Calculated properties

H_i near the a-ZrO<sub>2</sub>/a-Al<sub>2</sub>O<sub>3</sub> interface, distance to interface 2 = 1.4 Å, in a-Al<sub>2</sub>O<sub>3</sub>, CN(O) = 1 at q = +1, CN(Zr) = 1 at q = -1
functional: HSE06 hybrid DFT
remark: one site in one model; a metastable level; the H stays a proton, with its electrons on the stack's own atoms; this method missed its lab check
E<sub>t</sub> − E<sub>v</sub> (0/-1), a-ZrO<sub>2</sub>: 3.38 eV
trap depth below the conduction band of amorphous ZrO<sub>2</sub>, 0/-1 transition: 1.68 eV
E<sub>t</sub> − E<sub>v</sub> (0/-1), a-Al<sub>2</sub>O<sub>3</sub>: 3.03 eV
trap depth below the conduction band of amorphous Al<sub>2</sub>O<sub>3</sub>, 0/-1 transition: 2.41 eV